Q: What does HSE06 on r²SCAN geometries give for a Zn atom (neighbours O at 1.93, 1.94, 2.09 and 2.19 Å; nearest metal Zn at 2.80 Å; 3.3 Å from the defect) at an O vacancy (charge +2; the missing O was bonded to 4 Zn; nearest metals Zn at 2.0 Å, Zn at 2.2 Å, Zn at 2.6 Å, Zn at 2.9 Å and Zn at 3.3 Å) in amorphous Ga-Zn-O with Ga:Zn = 1:5 (remark: such values missed their lab check; a learned potential made the glass; the sign means little, as η is near 1)?
A: The C_Q(⁶⁷Zn) is 32.3 MHz and the EFG tensor asymmetry is 0.99.

Task: estimate the LAK on r²SCAN geometries result for a Zn atom (bonded to 5 O; 3.91 Å from the defect) at an O vacancy holding one H (charge -1; as H on metal; the missing O was bonded to 1 Ga and 3 Zn; nearest metals Ga at 1.7 Å, Zn at 1.9 Å, Zn at 2.1 Å, Zn at 2.3 Å and Ga at 3.5 Å) in amorphous Ga-Zn oxide (Ga:Zn = 1:2) (remark: such values missed their lab check; a learned potential made the glass; metals trap two of the electrons, and in HSE06 such forms are almost never as stable as charge +1).
Answer: C_Q(⁶⁷Zn) 23.0 MHz

Q: What does LAK on r²SCAN geometries give for a Zn atom (bonded to 4 O; 3.33 Å from the defect) at an O vacancy holding one H (charge +1; as H on metal; the missing O was bonded to 2 In and 1 Zn; nearest metals Zn at 2.0 Å, In at 2.1 Å, In at 2.5 Å, Zn at 2.8 Å and Zn at 3.2 Å) in amorphous In-Zn oxide (In:Zn = 1:5) (remark: such values missed their lab check; a learned potential made the glass)?
A: The C_Q(⁶⁷Zn) is 17.5 MHz.

Task: estimate the HSE06 on r²SCAN geometries result for a Zn atom (bonded to 4 O; 3.60 Å from the defect) at interstitial H (charge +1; as a hydroxyl; nearest metals Ga at 2.4 Å, Zn at 2.6 Å, Ga at 2.7 Å, Zn at 2.9 Å and Ga at 3.1 Å) in amorphous Ga-Zn-O with Ga:Zn = 1:1 (remark: such values missed their lab check; a learned potential made the glass).
Answer: C_Q(⁶⁷Zn) -21.0 MHz

Task: estimate the LAK on r²SCAN geometries result for a Zn atom (bonded to 3 O; to 4 O without the defect; 2.76 Å from the defect) at an O vacancy (charge +2; the missing O was bonded to 4 Zn; nearest metals Zn at 2.1 Å, Zn at 2.6 Å, Zn at 2.8 Å, Zn at 2.9 Å and Ga at 3.5 Å) in amorphous phase of In-Ga-Zn-O with 1:3:6 cation stoichiometry (remark: such values missed their lab check; a learned potential made the glass).
Answer: C_Q(⁶⁷Zn) 54.0 MHz

Task: estimate the HSE06 on r²SCAN geometries result for a Zn atom (bonded to 4 O; 3.29 Å from the defect) at interstitial H (charge -1; as H on metal; nearest metals Zn at 1.7 Å, Zn at 1.8 Å, Zn at 2.4 Å, Zn at 3.0 Å and Zn at 3.3 Å) in amorphous In-Zn-O with In:Zn = 1:3 (remark: such values missed their lab check; a learned potential made the glass; it may ionize in a larger cell; usually not the lowest form at this charge).
Answer: C_Q(⁶⁷Zn) 24.0 MHz